Calculations on CrTe3 (P21/m) with PET-OMat-S (machine-learned potential) (remark: doubtful: it includes the strain energy of another functional's geometry) yield a formation enthalpy of -0.06 eV atom⁻¹. With vdW-DF-cx, we obtain for Sc2 Sn1 Te4 (R-3m, No. 166) a formation enthalpy of -0.38 eV atom⁻¹. Calculations on Ba1 S3 V1 (Cmc21, No. 36) with OFR2 (remark: doubtful: it includes the strain energy of another functional's geometry) yield a formation enthalpy of -1.58 eV atom⁻¹. Calculations on Ge2 Ta1 (P6222, No. 180) with PBEsol yield a formation enthalpy of -0.32 eV atom⁻¹. With r2SCAN, we obtain for La1 Mg1 Ni2 Sb2 (P-3m1, No. 164) a formation enthalpy of -0.70 eV atom⁻¹. With r2SCAN, we obtain for CaSnCd2O4 (P1) (remark: doubtful: it includes the strain energy of another functional's geometry) a formation enthalpy of -1.68 eV atom⁻¹. Calculations on Nb1 Pt1 S2 Te2 (P2/m, No. 10) with vdW-DF-cx yield a formation enthalpy of -0.57 eV atom⁻¹. With r2SCAN, we obtain for Al1 Cu1 O5 Sc2 (P3m1, No. 156) (remark: doubtful: it includes the strain energy of another functional's geometry) a formation enthalpy of -2.79 eV atom⁻¹. With r2SCAN, we obtain for Ag2 Ba1 Se2 Sn1 Te2 (Fmm2, No. 42) a formation enthalpy of -0.74 eV atom⁻¹. Calculations on As1 B1 In1 Sb1 (P4/mmm, No. 123) with r2SCAN yield a formation enthalpy of 0.77 eV atom⁻¹. With PBEsol, we obtain for ordered BeSiSb0.5As1.5 (C2, No. 5) a formation enthalpy of -0.10 eV atom⁻¹. With PBEsol, we obtain for O3 Sr1 Ti1 (I4/m, No. 87) a formation enthalpy of -3.07 eV atom⁻¹. In the lab, O3 Sr1 Ti1 (Pm-3m) shows a formation enthalpy of -398.9 kcal/mol. With r2SCAN, we obtain for Ru1 Zr3 (Pm-3n, No. 223) a formation enthalpy of -0.15 eV atom⁻¹. With PBEsol, we obtain for Cr1 F6 Pb1 (I4/m, No. 87) a formation enthalpy of -2.42 eV atom⁻¹. With SCAN+rVV10, we obtain for Mo2 Se2 Te4 V1 (P3m1, No. 156) (remark: doubtful: it includes the strain energy of another functional's geometry) a formation enthalpy of -0.42 eV atom⁻¹. With AM05, we obtain for As2 Pt1 Sr1 (Cmcm, No. 63) (remark: doubtful: it includes the strain energy of another functional's geometry) a formation enthalpy of -0.82 eV atom⁻¹. Calculations on TaHf2Cr4Mo (Pmmm) with optB86b-vdW (remark: doubtful: it includes the strain energy of another functional's geometry) yield a formation enthalpy of 0.28 eV atom⁻¹. Calculations on Cr1 In1 O2 (C2/m, No. 12) with MS-B86bl (remark: doubtful: it includes the strain energy of another functional's geometry) yield a formation enthalpy of -1.55 eV atom⁻¹. Calculations on In2Al4AsPSb4 (Cm) with r2SCAN yield a formation enthalpy of -0.27 eV atom⁻¹. Calculations on NbMo3Se7Te (P3m1) with optB88-vdW (remark: doubtful: it includes the strain energy of another functional's geometry) yield a formation enthalpy of -0.62 eV atom⁻¹. With r²SCAN+SOC, we obtain for Cs2NbCl4I2 (I4/mmm) a formation enthalpy of -1.72 eV atom⁻¹. Calculations on LaFe2Zn2C (P4/mmm) with PBEsol yield a formation enthalpy of -0.19 eV atom⁻¹. Calculations on Cs1 K1 Mg1 Pb1 (P21/m, No. 11) with HSE06 (remark: doubtful: it includes the strain energy of another functional's geometry) yield a formation enthalpy of -0.17 eV atom⁻¹. With HSE06, we obtain for B1 K3 Sb2 (C2/c, No. 15) a formation enthalpy of -0.21 eV atom⁻¹.